[r2SCAN] SiGe (space group F-43m) doped with 3.7×10²⁰ cm⁻³ Sb occupying 1.56% of the Ge sublattice, ordered alloy, periodic array of neutral dopants, at the undoped r2SCAN lattice (remark: not checked against measurements): mean stress-free linear lattice strain = 0.102 %, linear lattice dilation per unit dopant density = 2.79 Å3, calculated ΔEg from dopant-induced strain only = 0.005 eV
[RPBE + transition-state theory with r2SCAN vibrations] Al₂Lu (Fd3̄m, No. 227), Lu–vacancy pair on the Al sublattice (remark: the same calculation in r2SCAN missed its lab check on diffusion in compounds): log10(D_defect / cm² s⁻¹) at 300 °C = -11.7